Compound	System	Functional	Remark	⁷¹Ga QCC (C_Q) [MHz]
low-density a-InGaZnO4 (ρ = 5.24 g/cm³)	Ga atom (bonded to 4 O at 1.83 to 1.88 Å), defect-free, melt-quenched sample 8	HSE06 on r²SCAN geometries	such values missed their lab check; a learned potential made the glass	13.3